Q: What does transition-state theory on ωB97M-V//r²SCAN+rVV10 with a CCSD(T) cluster correction give for the reaction P(SiH3)3(g) + Cl* → P(SiH3)2* + SiH3Cl(g) (exchange with a surface group; the two bonds swap partners) at a surface Ge atom next to Ge on chlorine-covered silicon (001) 2×1 surface (A = 2.36 nm² per surface cell) (remark: not checked against measurements)?
A: The log10 of the rate of crossing the barrier in s⁻¹ (from the gas at 1 Torr, per free site, 400 °C) is -5.9, the log10 of the rate of crossing the barrier in s⁻¹ (from the gas at 1 Torr, per free site, 600 °C) is -4.8, the log10 of the rate of crossing the barrier in s⁻¹ (from the gas at 1 Torr, per free site, 800 °C) is -4.1, the log10 of the rate of crossing the barrier in s⁻¹ (from the gas at 1 Torr, per free site, 1000 °C) is -3.6, the log10 of the rate constant of crossing the barrier in s⁻¹ (from the adsorbed state, 400 °C) is 2.8 and the log10 of the rate constant of crossing the barrier in s⁻¹ (from the adsorbed state, 600 °C) is 4.3.

Task: estimate the HSE06 on r²SCAN geometries result for an O atom (bonded to 2 In and 2 Zn; 2.80 Å from the defect) at an O vacancy holding two H (charge 0; as two H on metals; the missing O was bonded to 2 In and 1 Zn; nearest metals In at 2.0 Å, In at 2.1 Å, Zn at 2.2 Å, Ga at 2.9 Å and Zn at 3.3 Å) in InGaZnO4 quenched into the amorphous state at 3 K ps⁻¹ (remark: such values missed their lab check; a learned potential made the glass).
Answer: quadrupole coupling C_Q of ¹⁷O -2.76 MHz

Q: What does binary-encounter-Bethe (BEB) theory on Hartree-Fock orbitals with an ωB97M-V threshold give for gaseous Ta(OEt)5 (name: pentaethoxotantalum) (remark: not checked against measurements; Hartree-Fock's electronic state may differ from DFT's)?
A: The total electron-impact ionization cross section at 10 eV is 0.100 Å², the total electron-impact ionization cross section at 12 eV is 0.602 Å², the total electron-impact ionization cross section at 15 eV is 3.07 Å², the total electron-impact ionization cross section at 20 eV is 10.5 Å², the total electron-impact ionization cross section at 30 eV is 22.8 Å² and the total electron-impact ionization cross section at 50 eV is 34.0 Å².

Task: estimate the HSE06 (relaxed in HSE06) result for H_O (one H on an O site) in amorphous In-Ga-Zn oxide with In:Ga:Zn = 2:1:1 (site average, EF at the conduction-band edge, referenced to ½O2 and ½H2) (remark: a learned potential made the glass; not checked against measurements).
Answer: formation energy (charge +1) 3.11 eV

Task: estimate the ωB97M-V//ωB97X-D3(BJ) result for C4F10 → CF3CFCF2CF3 + F (gas phase) (parent molecule: decafluorobutane) (remark: not checked against measurements).
Answer: bond dissociation energy at 0 K 4.91 eV

Q: What does HSE06-D3(BJ)//r²SCAN+rVV10 give for the reaction O-H* + HfCl4 → O-HfCl3* + HCl at a full inhibitor layer of trimethoxy(propyl)silane (bound by Si(nPr)(OMe)3 + H* → SiC5H13O2* + CH4O; 2.8 per nm²) on OH-terminated amorphous SiO2 (4.1 OH nm⁻²) (A = 1.45 nm² per cell) (remark: not checked against measurements; one patch of a glass that a learned potential made; the slab has a lower form)?
A: The reaction energy (from the separated reactants to the adsorbed products) is -0.07 eV.

Task: estimate the r²SCAN on HSE06 geometries result for a N_O center in anatase TiO2 (I4_1/amd) (charge +2, spin 1/2, about Cs symmetry, nucleus: O with 1 N at 1.37 Å and 2 Ti at 1.96 to 2.09 Å, 1.37 Å from the atom with the most spin) (remark: this charge is never the stable one).
Answer: quadrupole coupling eQVzz/h of ¹⁷O -10.1 MHz and net spin on the atom (in its Voronoi cell) 0.259 electrons

Q: What does r²SCAN+rVV10 give for Mg and Ta co-doped wurtzite AlN (16.7% and 8.33% of cation sites, respectively) ((0001) film, +2% biaxial strain, one Al36Mg8Ta4N48 SQS, lowest-barrier unconstrained switching path found, 48 f.u.)?
A: The volume per cation site (at the transition state) is 22.59 Å³, the c/a ratio (at the transition state) is 1.529 and the calculated band gap (at the transition state) is 2.38 eV.

Q: What does ωB97X-D3(BJ) give for gaseous ZrCp⁺ (triplet, cation of: (cyclopentadienyl)zirconium)?
A: The Hirshfeld charge on the Zr atom is 0.86 e, the Hirshfeld charge on the cyclopentadienyl ligand is 0.13 e, the Hirshfeld spin population on the Zr atom is 1.76 and the Hirshfeld spin population on the cyclopentadienyl ligand is 0.24.

Task: estimate the r²SCAN+rVV10//rev-vdW-DF2 result for the bond scission of adsorbed CH3CHC that gives CH2CHC* and H* on ruthenium (10-15) (remark: the same calculation in rev-vdW-DF2 missed its lab check).
Answer: activation barrier from the adsorbed reactant 0.08 eV

Task: estimate the LC-ωPBE-D3(BJ)/SMD//B3LYP-D4 result for the Si–N scission reaction between F⁻ and a water-solvated silicon nitride cluster (Si(NH2)(OH)2-NHSiH3) (associative pathway, 3 additional explicit waters, etchant concentration 1 mol/L) (remark: this method missed its lab check; the change with temperature is unreliable; ωB97M-V's Si-N barriers are far below those from measured etch rates).
Answer: log10 of the Eyring rate per bond in s⁻¹ (80 °C, 1 mol/L of etchant) 0.2

Task: estimate the r²SCAN molecular dynamics result for one impact of a neutral 50 eV Ar atom on fluorinated monoclinic HfO2(-111), with 18.3 F per nm² (incident along the normal, aimed at a point 0.1 Å from the middle of the widest gap between the top atoms, on a line that passes 1.73 Å from F 1.0 Å above the top and 1.85 Å from F 0.3 Å above the top, slab at 0 K) (remark: one trajectory, not a mean).
Answer: kinetic energy of the atoms that stay (at the run's end, after 178 fs) 13.53 eV, gain in potential energy (at the run's end, after 178 fs) 17.70 eV and energy carried off by the damping that stands for the surrounding solid (at the run's end, after 178 fs) 4.97 eV

Q: What does r2SCAN give for the monoclinic (P21/c) phase of ZrO2 doped with Ce at 12.5% of cation sites in a planar arrangement filling adjacent cation layers in sequence, perpendicular to the polar phase's c axis (no external stress, supercell composition Zr28Ce4O64) (remark: not checked against measurements)?
A: The mean optical permittivity is 5.07.

Task: estimate the RPBE//rev-vdW-DF2 result for loss of one H atom from adsorbed CH3OH to the surface, forming CH2OH* and H*, on Si-terminated NiSi2(111) (remark: not checked against measurements).
Answer: reaction energy (each species adsorbed separately) -0.16 eV

Task: estimate the BEEF-vdW on rescaled rev-vdW-DF2 geometries result for Zn in place of one Si atom 4.5 Å below the Si-terminated hexagonal MoSi2(10-11) surface (remark: the same calculation in rev-vdW-DF2 missed its lab check on pure metals).
Answer: substitution energy (Zn taken from solid Zn, Si returned to solid Si) 0.99 eV

Task: estimate the PBEsol on rescaled r²SCAN geometries result for a freestanding NW (wire axis ∥ [110], D = 0.8 nm) of CuAl2 (I4/mcm) (Al20Cu10 per period, 30 atoms in total).
Answer: density of states at the Fermi level 0.511 states/(eV atom)

Q: What does harmonic transition-state theory on RPBE//rev-vdW-DF2 give for the reaction O2* → 2 O* on Rh(211) precovered with 16.9 O per nm² (1.07 nm² cell) (remark: the layer has a lower arrangement that the search missed; the surface itself rearranges; may include a further rebuilding of the surface; the layer is metastable; any barrier to entering the layer is left out)?
A: The log10 of the reaction probability per collision from the gas (300 °C, if the layer doesn't block it) is -7.0.

Q: What does r2SCAN give for migration of the Ag interstitial in HfZrO4 (Pc) (an ordered alloy, path: the lowest for long-range travel along one line, charge +1) (remark: a rival form or path lies close; it may have changed its form; not checked against measurements)?
A: The migration barrier at -2% biaxial strain in the (001) plane is 1.597 eV.

Task: estimate the harmonic transition-state theory on rev-vdW-DF2 result for the reaction Co(iPr-amd)2* → Co(CH3CH(CH3)NC(CH2)NCH(CH3)CH3)(iPr-amd)* + H* on Si-terminated CoSi2(111) (iPr-amd: N,N'-diisopropylacetamidinate) (remark: this method missed its lab check on barriers).
Answer: log10 of the forward rate constant in s⁻¹ (200 °C) 5.8, log10 of the forward rate constant in s⁻¹ (300 °C) 7.0, log10 of the forward rate constant in s⁻¹ (400 °C) 7.8, log10 of the backward rate constant in s⁻¹ (300 °C, per site at unit coverages) -0.1 and log10 of the reaction probability per collision from the gas (300 °C) 0.0

Task: estimate the r²SCAN-D4//ωB97X-D3(BJ) result for gaseous FeCpMe(CO) (name: carbonyl(cyclopentadienyl)(methyl)iron) (remark: the singlet is spin-contaminated, so the true gap is probably about twice this).
Answer: electronic energy of the singlet relative to the triplet 0.25 eV

Q: What does PBE0-D3(BJ) give for the gas-phase reaction Si(OMe)3(StBu) → Si(OMe)3 + StBu (remark: not checked against measurements)?
A: The bond dissociation enthalpy at 298 K is 382.8 kJ/mol and the reaction entropy at 298 K and 1 bar is 196 J/(mol K).

Task: estimate the r2SCAN result for Ir(111) under a methylated silica monolayer that faces it with 2 metal-bound oxygens and 2 hydroxyl groups per Si8O12 cell (a stand-in for low-k material) (remark: not checked against measurements; an idealized interface).
Answer: energy gained as the hydroxylated monolayer bonds to the metal and releases H2 (positive if favorable) -0.038 J/m²

Q: What does r²SCAN+SOC + Boltzmann transport with a constant mean free path give for pyrite-type CuSe2 (r2SCAN-relaxed structure) (remark: the same calculation in r2SCAN missed its lab check)?
A: The ordinary weak-field Hall coefficient at 295 K (negative if electron-like) is 2.06 ×10⁻¹⁰ m³/C.

Task: estimate the HSE06 result for Bi substituting for Ga in free-standing monolayer GaSe (remark: such values missed their lab check).
Answer: transition level above valence band (-1/-2) 3.13 eV, transition level below conduction band (-1/-2) -0.28 eV and transition level relative to the vacuum level (-1/-2) -3.18 eV

Task: estimate the PW6B95-D3(BJ)//ωB97X-D3(BJ) result for the pre-reactive complex for gas-phase ligand exchange between MoO2Br2 and Zn(C2H5)2 to form MoO2(C2H5)Br and Zn(C2H5)Br (spin multiplicity 1) (remark: not checked against measurements).
Answer: enthalpy at 298 K relative to the separated reactants -27.1 kJ/mol

Q: What does HSE06 on r²SCAN geometries give for an O atom (bonded to 1 In, 1 Ga and 1 Zn; 2.75 Å from the defect) at interstitial H (charge -1; as a hydroxyl; nearest metals Zn at 2.4 Å, Zn at 2.5 Å, Ga at 2.5 Å, Zn at 2.8 Å and In at 3.1 Å) in In-Ga-Zn oxide (amorphous, 1:3:2 metal atomic ratio) (remark: such values missed their lab check; a learned potential made the glass; metals trap two of the electrons, and in HSE06 such forms are almost never as stable as charge +1; includes a lasting rearrangement of the glass)?
A: The quadrupole coupling C_Q of ¹⁷O is 5.28 MHz.

Q: What does CCSD(T)//ωB97X-D3(BJ) give for neutral loss of CO on electron ionization of gaseous RuH(CO)2 (products: RuH(CO)⁺ + CO + 2 e⁻) (remark: not checked against measurements)?
A: The thermochemical threshold energy at 0 K is 9.63 eV.

Task: estimate the PBE0-D3(BJ)//ωB97X-D3(BJ) result for the gas-phase ligand-exchange reaction TiBr4 + Al(CH3)3 → Ti(CH3)Br3 + Al(CH3)2Br (remark: not checked against measurements).
Answer: transition-state enthalpy at 298 K (relative to the separated reactants, singlet path, step 1 of 2) -14.0 kJ/mol

Task: estimate the optB88-vdW//r²SCAN+rVV10 result for the reaction [C6H13S]* + HfCl4 → Cl* + [C6H13S]HfCl3 at a full inhibitor layer of hexanethiol (bound by HexSH → C6H13S* + ½ H2; 6.1 per nm²), less one molecule per cell, on clean W(110) surface (A = 1.48 nm² per cell) (remark: not checked against measurements; the reference layer relaxed to a lower form).
Answer: reaction energy (from the separated reactants to the separated products) 2.44 eV

Q: What does HSE06 ΔSCF on r²SCAN+rVV10 geometries give for an I atom (in I3Ti; bonded to Ti, and to Al of the surface; one of 3 alike) of reacted TiI4 (split into I3Ti (on Al and O) and I (on Al)) on bare alpha-Al2O3 (0001) (surface coverage 0.73 nm⁻²) (remark: its lab check passed, but had no case like this; other products may be lower; less sure, as electrons probably drifted into a level that the hole pulls down)?
A: The core-level I 3d5/2 binding energy (from the vacuum level of the adsorbate-free surface, calibrated to one measured line) is 625.43 eV.

Q: What does ωB97X-D3(BJ) give for gaseous Hf(OSiH2OSiH2CH3)(MeCp)2(CH3)?
A: The dipole moment is 2.69 D.

Task: estimate the PBEsol result for the asymmetric 42° grain boundary (1 0 0)/(3 2 0) in δ-Ni2Si (remark: not checked against measurements; may depend on the cell's size).
Answer: grain boundary energy 1.05 J/m²